With r2SCAN+rVV10 on rev-vdW-DF2 geometries, we obtain for an ordered monolayer of the thiol C6H6S (R-SH → RS* + H*, R = phenyl, H* on a surface anion) on bare α-Al2O3(0001) (2.56 molecules per nm², 1 per cell) (remark: this kind of calculation missed its lab check; such changes were mostly too negative) a Φ_coated − Φ_uncoated (step in E_vac at zero band bending) of -0.45 eV.
Calculations on the reaction Mo(OH)* + H* → Mo* + H2O* on Mo/N-terminated β-Mo2N(001) with harmonic transition-state theory on RPBE//rev-vdW-DF2 (remark: the saddle is only one stage's, and another may be higher; a much lower path may exist; DFT didn't follow the whole path) yield a log10 of the forward rate constant in s⁻¹ at 200 °C, per site at unit coverages of -12.2, a log10 of the forward rate constant in s⁻¹ at 300 °C, per site at unit coverages of -8.0, a log10 of the forward rate constant in s⁻¹ at 400 °C, per site at unit coverages of -5.1 and a log10 of the reverse rate coefficient in s⁻¹ per surface site at 300 °C, for unit coverages of the reacting species of 6.4.
Calculations on a Cl atom (bonded to B; accepting an H bond from O) of intact adsorbed BCl3 on (1̄11)-oriented monoclinic HfO₂ after surface hydroxylation (2.3 × 10¹⁴ terminal and 2.3 × 10¹⁴ bridging OH groups/cm²) (coverage 0.76 × 10¹⁴ cm⁻²) with HSE06 ΔSCF on r2SCAN+rVV10 geometries (remark: not checked against measurements; a bond of the surface opens) yield a Cl 2p3/2 core-electron binding energy shift (ΔCEBE) relative to Cl bound to B in an isolated BCl₃ molecule of -2.57 eV.
Calculations on a pair made of a vacant Al site and C replacing N in wurtzite AlN (P6₃mc) (charge -1, spin 1/2, about Cs symmetry, nucleus: N with 3 Al at 1.80 to 1.83 Å, 3.44 Å from the atom with the most spin, mean of 2 alike) with HSE06 (remark: this charge is never the stable one) yield a ¹⁴N Fermi contact hyperfine constant of 4.68 MHz, an axial part b of the ¹⁴N hyperfine interaction (A∥ = a_iso + 2b) of 3.17 MHz, a C_Q(¹⁴N) of 0.70 MHz, a η_EFG of 0.55, a spin density integrated over the atom's Voronoi cell of 0.064 electrons and an integrated s spin density inside the atomic PAW sphere of 0.003 electrons.
With transition-state theory on ωB97M(2)//PBE0-D3(BJ), we obtain for the gas-phase reaction SiHMe(OEt)2 + NH3 → SiHMe(NH2)(OEt) + EtOH (remark: not checked against measurements; the barrier from the reactants' complex may be much higher) a log10 of the rate per molecule in s⁻¹ at a co-reactant partial pressure of 100 Pa and 200 °C of -11.5, a log10 of the rate per molecule in s⁻¹ at a co-reactant partial pressure of 100 Pa and 300 °C of -9.2 and a log10 of the rate per molecule in s⁻¹ at a co-reactant partial pressure of 100 Pa and 400 °C of -7.5.
Calculations on the reaction [C7H17NO2Si]H* + HfCl4 → [C7H17NO2Si]HfCl3* + HCl at a full inhibitor layer of (3-aminopropyl)triethoxysilane (bound by APTES + H* → SiC7H18NO2* + C2H6O; 1.4 per nm²) on amorphous SiO2 with 4.1 OH per nm² (1.45 nm² cell) with r2SCAN+rVV10 (remark: not checked against measurements; one patch of a glass that a learned potential made; the slab has a lower form) yield a reaction energy from the separated reactants to the separated products of 0.77 eV.
With r²SCAN, we obtain for Cr at the Cu(111)/β-Si₃N₄(0001) coincidence interface (solute on the most compressed Cu site, one per 0.50 nm², 9:1 cell match, 0° rotation, Si₃N₄ strain -0.3% and -0.3%) (remark: not checked against measurements; an idealized interface, with no sites tried inside the Si3N4) a segregation energy ΔE_seg from a bulk Cu substitutional site (negative if bound) of 0.06 eV.
With LAK on r2SCAN geometries, we obtain for an In atom (bonded to 5 O; to 6 O without the defect; 3.89 Å from the defect) at an O vacancy holding one H (charge +1; as H on metal; the missing O was bonded to 3 In and 1 Ga; nearest metals In at 2.1 Å, In at 2.4 Å, In at 2.5 Å, Ga at 3.2 Å and Ga at 3.4 Å) in amorphous In-Ga-O with In:Ga = 3:1 (remark: such values missed their lab check, which had only other elements; a learned potential made the glass; includes a lasting rearrangement of the glass) a ¹¹⁵In quadrupole coupling C_Q (eQV_zz/h) of -128 MHz.
Calculations on the aqueous cleavage of the B-O bond of [BF(OH)2-OH]⁻ by HF (3 further explicit waters, etchant at 1 mol/L, an alternative to the lowest path found, direct path with no adduct) with r2SCAN-D4/SMD//B3LYP-D4 (remark: this method missed its lab check) yield a Δ‡G at 25 °C (greatest increase from the reactants or any preceding local minimum) of 64.2 kJ mol⁻¹.
With harmonic transition-state theory on rev-vdW-DF2, we obtain for the reaction CH3CHCH2* → CH3CHCH* + H* on Si-terminated Mo3Si(110) (remark: this method missed its lab check on barriers) a 200 °C forward rate constant, log10(k/s⁻¹) of 7.1, a 300 °C forward rate constant, log10(k/s⁻¹) of 8.1, a 400 °C forward rate constant, log10(k/s⁻¹) of 8.7, a log10 of the reverse rate coefficient in s⁻¹ per surface site at 300 °C, for unit coverages of the reacting species of 8.0 and a log10 of the fraction of gas-phase collisions with the surface that lead to reaction at 300 °C of -3.3.
With B2GP-PLYP-D3(BJ)//ωB97X-D3(BJ), we obtain for the gas-phase ion-pair formation e⁻ + MoO(NMe2)2 → MoO(NMe2)⁺ + NMe2⁻ + e⁻ (remark: not checked against measurements) a thermochemical threshold E_th(0 K) of 10.10 eV.
With PBE0-D3(BJ)//ωB97X-D3(BJ), we obtain for gaseous MoCl4(OEt) (name: tetrachloro(ethoxo)molybdenum) (remark: not checked against measurements; the ion is at best metastable) an adiabatic ionization energy (AIE) of 8.48 eV.
With r²SCAN, we obtain for interstitial Mn in ZrO2 (Pca21) (remark: this charge state isn't settled) a Mn–O nearest-neighbour bond length for charge +5 of 1.85 Å, a Mn–O nearest-neighbour bond length for charge +3 of 1.89 Å, a Mn–O nearest-neighbour bond length for charge +2 of 1.89 Å and a Mn–O nearest-neighbour bond length for charge 0 of 1.91 Å.
With r2SCAN with semicore states, we obtain for an O atom (bonded to 2 In and 1 Zn at 1.89 to 2.09 Å) in low-density amorphous InGaZnO₄ (4.75 g/cm³) (undefected host, quenched structure no. 3) (remark: such values missed their lab check; a learned potential made the glass) a ¹⁷O C_Q of 5.24 MHz.
With PBEsol + transition-state theory with r2SCAN vibrations, we obtain for trigonal intermetallic Cu₂Al₃ (P3̄m1) (at stoichiometry) (remark: the same calculation in r2SCAN missed its lab check on diffusion in compounds; a lower path may exist) a local Arrhenius slope −k_B ∂ln D/∂(1/T) at 300 °C for net-transport, non-tracer D of Cu along c of 1.39 eV, a base-10 logarithm of the net-transport diffusion coefficient of copper along [001], as distinct from its tracer value, in cm²/s at 100 °C of -20.4, a base-10 logarithm of the net-transport diffusion coefficient of copper along [001], as distinct from its tracer value, in cm²/s at 300 °C of -13.8 and a base-10 logarithm of the net-transport diffusion coefficient of copper along [001], as distinct from its tracer value, in cm²/s at 400 °C of -12.0.
Calculations on the gas-phase electron-impact dissociative ionization e + IrCl(CO) → IrCl⁺ + CO + 2e with B2GP-PLYP-D3(BJ)//ωB97X-D3(BJ) (remark: not checked against measurements) yield a thermochemical threshold E_th(0 K) of 11.82 eV.